DFT results

crystal, space group, functional, result
Ca3Ni, Pnma, PBE, enthalpy of formation -0.08 eV atom⁻¹
BrLi10N3, P-6m2, derived from the RPA on formation and cohesion (on PBEsol's orbitals), formation energy per nitrogen atom in the random phase approximation -2.94 eV
LiHgVO4, P1, r²SCAN, magnetic moment per atom 0.00 μ_B/atom
Cs2S4SiZn, Imm2, r2SCAN+rVV10, volumetric mass density 3.44 g cm⁻³; formation energy ΔE_cp relative to the most competing phases 5 meV per atom; cohesive energy per atom 3.80 eV atom⁻¹